germanium dioxide (GeO2) in Ibam, orthorhombic by DFT-r2SCAN → net magnetization 0.00 μB/atom
MgCd3Se4 in P-43m, cubic by HSEsol → net magnetization 0.00 μB/atom